Simulation summary

monoclinic BiSbSe3 (space group Cm, No. 8) / CHGNet 0.3.0+D3(BJ) (machine-learned potential) / volume per atom 25.9 Å3/atom
trigonal zinc nickel telluride (ZnNiTe2) (space group P-3m1, No. 164), (10-10) face, 7.3 Å film / DFT (PBEsol) / mean nearest-neighbour distance 2.626 Å / film thickness (nucleus to nucleus) 6.126 Å / shortest nearest-neighbor distance 2.581 Å
rhombohedral TiSiC2 (space group R3m, No. 160) / PW91 / calculated widest band gap in the vicinity of the Fermi level 1.287 eV / calculated HOMO-LUMO gap 1.287 eV
hexagonal WO3 (space group P6/mmm), (11-20) surface, 5.0 Å film / PET-OMAD-S (machine-learned potential) / surface energy σ 1.94 J/m2